Computed values

With DD-RSH-CAM, we obtain for a substitutional Ni impurity at the C site in 4H-carborundum (substitutional site 2a, coordination number 4 with Si ligands, mean bond length at the site 1.89 Å) a distance from the Ni atom to its nearest neighbour, Si (charge -1) of 2.05 Å, a displacement of the Ni atom from the lattice site (charge -1) of 0.29 Å, a distance from the Ni atom to its nearest neighbour, Si (charge -2) of 2.02 Å and a displacement of the Ni atom from the lattice site (charge -2) of 0.34 Å.